{"compound": "HfGeO4", "space_group": "C2221", "method": "HSE06+BSE", "E_b (lowest direct exciton) [eV]": 1.408, "index of refraction n at a wavelength of 589 nm accounting for electron-hole attraction": 1.629}
{"compound": "trigonal KScMnCl₆", "space_group": "P312, No. 149", "method": "HSE06+BSE", "E_b (lowest direct exciton) [eV]": 1.663, "spectral position of the lowest-energy bright exciton [eV]": 3.359, "index of refraction n at a wavelength of 589 nm accounting for electron-hole attraction": 1.759}
{"compound": "trigonal K₂H₂IBr₃", "space_group": "P3m1, No. 156", "method": "HSE06+BSE", "E_b (lowest direct exciton) [eV]": 1.388, "index of refraction n at a wavelength of 589 nm accounting for electron-hole attraction": 1.854}
{"compound": "double perovskite Sr₂AlTaO₆", "system": "uniaxially strained by +2.4% along [001]", "method": "HSE06+BSE", "E_b (lowest direct exciton) [eV]": 0.632, "index of refraction n at a wavelength of 589 nm accounting for electron-hole attraction": 2.115}
{"compound": "ferroelectric orthorhombic HfO₂", "method": "G0W0+BSE", "E_b (lowest direct exciton) [eV]": 0.577, "spectral position of the lowest-energy bright exciton [eV]": 5.878, "index of refraction n at a wavelength of 589 nm accounting for electron-hole attraction": 2.236, "lab value": "HfO2 (phase not stated): refractive index = 1.95 (infrared)"}
{"compound": "trigonal ordered Sc₀.₂₅Al₀.₇₅N", "space_group": "P3m1, No. 156", "method": "G0W0+BSE", "E_b (lowest direct exciton) [eV]": 0.449, "spectral position of the lowest-energy bright exciton [eV]": 3.983, "index of refraction n at a wavelength of 589 nm accounting for electron-hole attraction": 2.261}
{"compound": "SrO2", "space_group": "Cmcm", "system": "-3% uniaxial strain along [100]", "method": "HSE06+BSE", "E_b (lowest direct exciton) [eV]": 2.543}
{"compound": "orthorhombic KLi₂F₃", "space_group": "Immm, No. 71", "system": "-0.8% biaxial strain parallel to (010)", "method": "G0W0+BSE", "E_b (lowest direct exciton) [eV]": 1.748, "spectral position of the lowest-energy bright exciton [eV]": 10.13, "index of refraction n at a wavelength of 589 nm accounting for electron-hole attraction": 1.412}